CH₃CH₂OH* → CH₃CHOH* + H* on Ru(0001) with 0.6 p-cymene molecules per nm² preadsorbed (1.59 nm² cell, cymene: p-cymene) was studied in harmonic transition-state theory on rev-vdW-DF2 (remark: this method missed its lab check on clean surfaces' barriers; any barrier to entering the layer is left out), where its log10 of the reactive sticking probability at 300 °C, assuming no blocking by the layer equals -2.5. Within harmonic transition-state theory on rev-vdW-DF2, the dissociation of adsorbed SiH₃CH₃ into adsorbed SiH₂CH₃ and adsorbed H on the Si-terminated (011) surface of PtSi (b < a < c setting) precovered with 5.1 F per nm² (1.58 nm² cell) (remark: this method missed its lab check on clean surfaces' barriers; any barrier to entering the layer is left out) is found to have a log10 of the reactive sticking probability at 300 °C, assuming no blocking by the layer of -3.7. HCOOH* → COOH* + H* on Ir(111) already carrying 2.9 × 10¹⁴ PF₃/cm² (1.03 nm² cell) was studied in harmonic transition-state theory on r²SCAN+rVV10//rev-vdW-DF2 (remark: the same calculation in rev-vdW-DF2 missed its lab check on clean surfaces' barriers; any barrier to entering the layer is left out), where its log10 of the reactive sticking probability at 300 °C, assuming no blocking by the layer equals -1.0. Within harmonic transition-state theory on RPBE//rev-vdW-DF2, the C54-TiSi₂(111) surface step SiH₃Cl(a) → SiH₃(a) + Cl(a) (Si-terminated, 4.4 CH₃CH(CH₃)O/nm² preadsorbed) (1.36 nm² cell) (remark: the layer has a lower arrangement that the search missed; the saddle has no imaginary mode on a rigid slab; the surface itself rearranges; counts from the reactant's rearranged layer; the top may be too high, as its layer is in a higher form than the reactant's; the search may have missed a lower arrangement of the layer; further bonds break past the saddle) is found to have a log10 of the reactive sticking probability at 300 °C, assuming no blocking by the layer of -19.5.